{"formula": "SiC", "sg": "F-43m, #216", "case": "intrinsic stacking fault on (111), ε∥ = +2% (biaxial, in-plane, tension positive), repeat distance 50 Å", "xc": "HSE06 on r2SCAN geometries", "remark": "not checked against measurements; a shift away from the gap comes only from the repetition; not converged with the faults' spacing", "computed bandgap narrowing [eV]": -0.003, "ΔEv relative to the perfect crystal [eV]": 0.015, "conduction band offset relative to the perfect crystal (positive upward) [eV]": 0.018}
{"formula": "InAs", "sg": "P63mc", "case": "extrinsic stacking fault on (0001), repeated every 53 Å", "xc": "DFT-r2SCAN", "remark": "not checked against measurements; a shift away from the gap comes only from the repetition", "computed bandgap narrowing [eV]": 0.014, "ΔEv relative to the perfect crystal [eV]": -0.006, "conduction band offset relative to the perfect crystal (positive upward) [eV]": -0.020}
{"formula": "BN", "sg": "F-43m, #216", "case": "antiphase boundary on (110), laterally shifted from the ideal geometry, 3% out-of-plane compression, constant-stress work term included, 28 Å between periodic faults", "xc": "HSE06 on r2SCAN geometries", "remark": "not checked against measurements", "computed bandgap narrowing [eV]": 1.266, "ΔEv relative to the perfect crystal [eV]": 1.226, "conduction band offset relative to the perfect crystal (positive upward) [eV]": -0.040, "computed Eg without the fault [eV]": 5.593}
{"formula": "ZnTe", "sg": "F-43m", "case": "antiphase boundary on (110), after sliding sideways from the ideal structure, under 2% compressive biaxial strain in the plane, repeated every 31 Å", "xc": "HSE06 on r2SCAN geometries", "remark": "not checked against measurements", "computed bandgap narrowing [eV]": 1.128, "ΔEv relative to the perfect crystal [eV]": 0.410, "conduction band offset relative to the perfect crystal (positive upward) [eV]": -0.718, "computed Eg without the fault [eV]": 2.254}
{"formula": "ZnS", "sg": "F-43m, #216", "case": "intrinsic stacking fault on (111), 2% in-plane biaxial compression, periodic images 44 Å apart", "xc": "HSE06 on r2SCAN geometries", "remark": "not checked against measurements; a shift away from the gap comes only from the repetition", "computed bandgap narrowing [eV]": -0.003, "ΔEv relative to the perfect crystal [eV]": 0.004, "conduction band offset relative to the perfect crystal (positive upward) [eV]": 0.008}
{"formula": "GaP", "sg": "P6_3mc, #186", "case": "inclusion of four cubically stacked layers on (0001), for the pair of interfaces, repeat distance 57 Å", "xc": "TASK on r2SCAN geometries", "remark": "not checked against measurements; a shift away from the gap comes only from the repetition", "computed bandgap narrowing [eV]": -0.023, "ΔEv relative to the perfect crystal [eV]": -0.011, "conduction band offset relative to the perfect crystal (positive upward) [eV]": 0.012}
{"formula": "BAs", "sg": "F-43m, #216", "case": "antiphase boundary on (112), arithmetic mean for a pair of non-identical boundaries, recurring at 30 Å intervals", "xc": "TASK on r2SCAN geometries", "remark": "not checked against measurements", "computed bandgap narrowing [eV]": 0.628, "ΔEv relative to the perfect crystal [eV]": 0.135, "conduction band offset relative to the perfect crystal (positive upward) [eV]": -0.492}
{"formula": "AlSb", "sg": "F-43m, #216", "case": "coherent twin boundary on (111), twinned by rotation, not reflection, both in-plane axes shortened by 2%, boundary recurring every 36 Å", "xc": "HSE06 on r2SCAN geometries", "remark": "not checked against measurements; a shift away from the gap comes only from the repetition", "computed bandgap narrowing [eV]": -0.025, "ΔEv relative to the perfect crystal [eV]": 0.013, "conduction band offset relative to the perfect crystal (positive upward) [eV]": 0.038}
{"formula": "InN", "sg": "P6_3mc, #186", "case": "I2 stacking fault on (0001), stretched by 3% perpendicular to the plane, with the work term for that constant stress included, periodic images 47 Å apart", "xc": "HSE06 on r2SCAN geometries", "remark": "not checked against measurements", "computed bandgap narrowing [eV]": 0.050, "ΔEv relative to the perfect crystal [eV]": 0.026, "conduction band offset relative to the perfect crystal (positive upward) [eV]": -0.024, "computed Eg without the fault [eV]": 0.480}
{"formula": "BeO", "sg": "P6_3mc, #186", "case": "I1 stacking fault on (0001), 3% compressive strain normal to the plane, including the work done against the constant normal stress, periodic repeat of 49 Å", "xc": "HSE06 on r2SCAN geometries", "remark": "not checked against measurements", "computed bandgap narrowing [eV]": 0.035, "ΔEv relative to the perfect crystal [eV]": 0.011, "conduction band offset relative to the perfect crystal (positive upward) [eV]": -0.025, "computed Eg without the fault [eV]": 9.788}
{"formula": "GaN", "sg": "P6_3mc, #186", "case": "I2 stacking fault on (0001), repeat distance 52 Å", "xc": "DFT-r2SCAN", "remark": "not checked against measurements", "computed bandgap narrowing [eV]": 0.069, "ΔEv relative to the perfect crystal [eV]": 0.037, "conduction band offset relative to the perfect crystal (positive upward) [eV]": -0.032}
{"formula": "Ge", "sg": "Fd-3m", "case": "intrinsic stacking fault on (111), under 2% compressive biaxial strain in the plane, repeated every 46 Å", "xc": "TASK on r2SCAN geometries", "remark": "not checked against measurements; a shift away from the gap comes only from the repetition", "computed bandgap narrowing [eV]": -0.003, "ΔEv relative to the perfect crystal [eV]": 0.038, "conduction band offset relative to the perfect crystal (positive upward) [eV]": 0.041}